Simulation summary

compound; theory; remark; point-defect segregation energy from bulk TaN (negative if exothermic) [eV]
diffusion of the N vacancy along the Σ13 (31-40) twin boundary in WC-type TaN; DFT-r2SCAN; not checked against measurements; -2.57